First-principles data

Mg₂LaZn₂Sn₂(112̄0) slab (space group R3̄m), d_slab = 9.4 Å by r2SCAN+SOC => work function 3.88 eV
Y₃Sc₇(0 1 0) slab (space group C2/m), d_slab = 4.7 Å by HSE06 hybrid DFT => work function 2.60 eV
Mn₄GaC₂As(112̄0) slab (space group P6̄m2), d_slab = 4.4 Å by DFT (PBEsol) => work function 4.60 eV
nickel carbide(112̄0) slab (space group P6₃22), d_slab = 9.0 Å by DFT (PBEsol) => work function 4.69 eV